crystal & space group & case & functional & calculated band gap [eV] \\
\hline
LiSr2AuO4 & P4/mmm, no. 123 & +1% biaxial strain in the (001) plane & TASK & 2.15 \\
Cu2SnAs2 & I-42d, no. 122 & on the lattice of Cu2GeAs2 & PBEsol+D3 & 0.00 \\
Zr3Se2 & I4/mmm, no. 139 & at 4.5 GPa & HSE06+D3(BJ) & 0.00 \\
La8Sb3As2S3 & C2/m, no. 12 & - & optB88-vdW & 0.00 \\